According to r²SCAN, La6Ag3N2 (space group I4/mmm) has a resistivity times mean free path along worst axis of 123 ×10⁻¹⁶ Ω m².
According to r2SCAN+U, LiVSi<sub>2</sub>O<sub>6</sub> pyroxene has an elastic constant (C44) of 77.3 GPa, an elastic constant (C55) of 70.2 GPa, an elastic constant (C66) of 101 GPa, an elastic constant (C15) of 21.4 GPa, an elastic constant (C25) of 4.4 GPa and an elastic constant (C35) of -5.5 GPa.
At the r²SCAN level, Ca<sub>2</sub>CoRu<sub>3</sub>Ge<sub>4</sub> (space group P-4m2) shows a mean Bader charge (Ca) of 1.43 e, a mean Bader charge (Co) of -0.17 e, a mean Bader charge (Ru) of -0.56 e and a mean Bader charge (Ge) of -0.25 e.
At the HSE level, ScTaN2 (space group R3m) shows a calculated band gap of 0.31 eV.
According to r²SCAN, Ta<sub>2</sub>Mn<sub>3</sub>Ni (space group R-3m) has a states at Fermi level with spin-orbit coupling of 0.89 per eV per atom and a cohesive energy with spin-orbit coupling of 5.01 eV/atom.
According to r²SCAN, Sc2MgCu (space group P4/mmm) has an elastic constant (C11) of 118 GPa, an elastic constant (C12) of 34.2 GPa, an elastic constant (C13) of 50.3 GPa, an elastic constant (C33) of 74.1 GPa, an elastic constant (C44) of 56.2 GPa and an elastic constant (C66) of 28.1 GPa.
According to r²SCAN, Sr2CuNiN2 (space group Pmmm) has a nearest neighbours (Ni–N) of 1.79 Å, a nearest neighbours (Cu–N) of 1.87 Å and a nearest neighbours (Sr–N) of 2.60 Å.
At the r²SCAN level, Sc<sub>6</sub>Mg<sub>5</sub>Sn (space group Cmmm) shows a log moment slope with log volume of 1.08 and a hydrostatic bulk modulus of 56.1 GPa.
According to r²SCAN, NiCuBi<sub>2</sub> (space group P-3m1) has a colour CIELAB (L*) of 85, a colour CIELAB (a*) of 2, a colour CIELAB (b*) of 3 and a colour CIELAB (C*) of 4.
According to HSE, La<sub>7</sub>RuBr<sub>12</sub> (space group R-3) has a sizes of the largest moments within atomic spheres (Ru) of 0.29 μB and a sizes of the largest moments within atomic spheres (La) of 0.11 μB.
At the r2SCAN+U+rVV10 level, Cu<sub>3</sub>NiCl<sub>8</sub> (space group C2/m) shows a mean Bader basin volume (Cu) of 10.6 Å³, a mean Bader basin volume (Ni) of 10.1 Å³ and a mean Bader basin volume (Cl) of 25.5 Å³.
According to r²SCAN, La<sub>2</sub>CoSn<sub>2</sub> (space group C2/m) has a states at the Fermi level per eV per atom of its element (La 5d) of 0.34, a states at the Fermi level per eV per atom of its element (La 4f) of 0.044, a states at the Fermi level per eV per atom of its element (Co 3d) of 0.40, a states at the Fermi level per eV per atom of its element (Sn 5s) of 0.008 and a states at the Fermi level per eV per atom of its element (Sn 5p) of 0.18.